Simulation summary

Task: estimate the RPBE result for Ru at a Σ = 5 (001) twist boundary in fcc Rh (one solute atom per 0.72 nm²) (remark: the same calculation in r2SCAN missed its lab check).
Answer: energy change on moving the solute from a substitutional site in bulk Rh to the most stable segregation site -0.07 eV